DFT results

Within SOGGA11, ScIn2AuO6 (P-1) (remark: doubtful: it includes the strain energy of another functional's geometry) is found to have a mixing energy relative to Sc3AuO6 and In3AuO6 in the P-1 structure of 18.58 meV/atom.